Simulation summary

- fluorinated monoclinic HfO2(-111), with 18.3 F per nm², ligand transfer F* + SiHCl(CH3)2 → Cl* + SiHF(CH3)2, which hands Cl to a top Hf atom (originally bonded to 5 F and 3 O), 1.31 nm² cell: HSE06-D3(BJ)//r2SCAN+rVV10 (remark: not checked against measurements; the starting site has a lower form; the surface is metastable, as it has a lower form) adsorption energy before reaction (negative if bound) -0.80 eV, energy of the adsorbed product state with respect to the separated reactants 0.40 eV
- Si-substituted InAs (F-43m, 3.7% Si occupancy on the As site, 6.6×10²⁰ cm⁻³), neutral dopant repeated periodically, cell clamped at the dopant-free r2SCAN+rVV10 lattice, SO coupling ignored: TASK on r2SCAN geometries (remark: the same calculation in HSE06 missed its lab check) increase in the optical gap ΔE_g,opt 0.386 eV, optical m* for p-type carriers 0.464 m_0, ω_p (unscreened) 1.40 eV
- 2×1-reconstructed Si(001), otherwise H-terminated, reaction Cl* + H* → HCl(g) (recombinative desorption; both atoms leave one Si atom) with both atoms from the first of two neighbouring top atoms that aren't dimerised (SiH-Cl and GeH-H), 2.36 nm² surface cell: r2SCAN+rVV10 (remark: this method missed its lab check on barriers) activation energy 2.68 eV, energy barrier of the reverse surface reaction, from adsorbed products 0.60 eV
- interstitial O atom in the vicinity of the a-HfO2/a-InGaZn4O7 interface, 4.3 Å into the amorphous HfO2 from interface 1, bonded to 2 Hf + 1 O at charge +2, bonded to 3 Hf at charge -2, Fermi level at the VBM of amorphous InGaZn4O7, against O2 molecules: HISS (remark: one site in one model; not checked against measurements) ΔE_f, charge state 0 0.07 eV
- polar orthorhombic (Pca21) HfO2 with Fe on 18.8% of the cation sites and compensating vacancies on 4.69% of the O sites, stress-free, one quasi-random Hf26Fe6O61 cell: r2SCAN+rVV10 (remark: not checked against measurements) direction-averaged optical permittivity 5.02
- Sc + Ga system (two neutral atoms in free space), in the lowest electronic state located: scalar-relativistic r2SCAN energy gap between the two lowest electronic configurations found at 0.2 Å 0.14 eV, energy gap between the two lowest electronic configurations found at 0.25 Å 0.28 eV, energy gap between the two lowest electronic configurations found at 0.3 Å 0.24 eV, energy gap between the two lowest electronic configurations found at 0.35 Å 0.88 eV, energy gap between the two lowest electronic configurations found at 0.4 Å 0.93 eV, energy gap between the two lowest electronic configurations found at 0.45 Å 0.04 eV
- single adsorbed molybdenum atom on (110)-oriented copper strained 3% in biaxial tension: transition-state theory on r2SCAN+rVV10 (remark: not checked against measurements; the adatom is metastable, as it's lower once it enters or rearranges the surface) site-to-site jump frequency per path along the second-easiest direction at 25 °C 1.1e-09 s⁻¹, site-to-site jump frequency per path along the second-easiest direction at 100 °C 2.2e-05 s⁻¹, site-to-site jump frequency per path along the second-easiest direction at 250 °C 1.7 s⁻¹, site-to-site jump frequency per path along the second-easiest direction at 400 °C 900 s⁻¹
- amorphous InGaZnO4, In atom (bonded to 6 O; 3.94 Å from the defect) at an O vacancy (charge 0; the missing O was bonded to 3 In and 1 Zn; nearest metals In at 1.7 Å, Zn at 1.7 Å, In at 2.3 Å, In at 2.6 Å and Ga at 3.6 Å): LAK on r2SCAN geometries (remark: such values missed their lab check, which had only other elements; a learned potential made the glass; the sign means little, as η is near 1) C_Q (e²qQ/h) of ¹¹⁵In 312 MHz
- argutite (GeO2), diffusion of interstitial N, path: the lowest for long-range travel, charge -1: r²SCAN (remark: not checked against measurements) ΔP_min, lowest principal value of the transition-state elastic dipole tensor less the orientational average of the ground-state one (P > 0 for expansion) -9.8 eV, intermediate principal component of the activation elastic dipole, saddle point minus orientation-averaged ground state (positive if it expands the crystal) -6.5 eV, maximum eigenvalue of the elastic dipole difference P_saddle − ⟨P_gs⟩, with ⟨ ⟩ the average over orientations (positive = expansive) 11.2 eV
- He + Mg system (two neutral atoms in free space), lowest state found, referenced to the free atoms: scalar-relativistic LDA (remark: not checked against measurements) interaction potential at an internuclear distance of 3.25 Å 0.006 eV
- ferroelectric LiNbO3 (R3c), In on Nb's site, in the growth that favours it most, with chemical potentials relative to the elements of -2.98 eV for In and -7.72 eV for Nb: r2SCAN with HSE06 band edges + a polaron self-interaction correction (remark: not checked against measurements) formation energy in the -1 charge state with the Fermi level at the valence band maximum 5.06 eV
- (101)-oriented α-cristobalite SiO2 with a single-silanol surface concentration of 4.9 × 10¹⁴ cm⁻², Hf atom (in C12H30HfN3; bonded to 3 N, and to 2 O of the surface) of the adsorbed product of the step O-H* + Hf(NEt2)4 → O-Hf(NEt2)3* + HNEt2, θ = 0.61 nm⁻²: PBEsol ΔSCF on r2SCAN+rVV10 geometries (remark: its lab check passed, but had no case like this; its calibration, in a metal, may not carry over; the product may have lower forms; less sure for a transition metal in a compound) Hf 4f7/2 core-level binding energy (CLBE, from the surface's pre-adsorption vacuum level, aligned to one measured peak) 20.56 eV
- 4H-SiC (P6_3mc, No. 186), substitutional Mg impurity at the Si site complexed with the C vacancy, hexagonal Si site plus cubic (k) C site, M(q = +1) = 1 μ_B, M(q = 0) = 0 μ_B: DD-r2SCAN (remark: from an extrapolated curve; such barriers missed their lab check, and real ones can be far lower) classical activation energy for hole capture at charge 0, from the CC diagram 0.02 eV
- amorphous Al2O3 with 7.2 F atoms/nm², surface F atom (bonded to Al, and to Si of the adsorbate; 0.1 Å below the adsorbate-free surface's top heavy atom) beside reacted SiF4 (split into F3Si (on Al, F and O) and F (on Al)), θ = 0.90 nm⁻²: HSE06 ΔSCF on r2SCAN+rVV10 geometries (remark: its lab check passed, but had no case like this; one small patch, and a learned potential made the glass; the surface is metastable, as it has a lower form; other products may be lower) F 1s core-level binding energy (CLBE, from the surface's pre-adsorption vacuum level, aligned to one measured peak) 693.15 eV
- initially bare Si0.5Ge0.5(100), with buckled dimers (p(2×2)), after adsorbing 4.9 HCl per nm², 1.23 nm² surface cell: HSE06//r2SCAN+rVV10 (remark: a rebuilt layer, which a real surface needn't reach; one random arrangement of the alloy; r2SCAN+rVV10 missed its lab check on level shifts) surface-modification-induced change in vacuum level relative to the electrostatic potential at the slab center 0.38 eV
- hydroxylated monoclinic ZrO2 (-111) surface with a bridging OH density of 4.5 nm⁻², dichlorobis(cyclopentadienyl)hafnium adsorbed, 1.33 nm² supercell: r2SCAN+rVV10 (remark: includes a rearrangement of the surface) shortest Hf–O distance between the molecule and the surface (Hf in the molecule, O in the surface) 2.11 Å, shortest Cl–Zr distance between the molecule and the surface (Cl in the molecule, Zr in the surface) 2.67 Å, shortest Cl–H distance between the molecule and the surface (Cl in the molecule, H in the surface) 2.19 Å, maximum Hf-Cl bond strain in the molecule on adsorption 13 %, net molecular charge in the adsorbed state (Bader partitioning) -0.02 e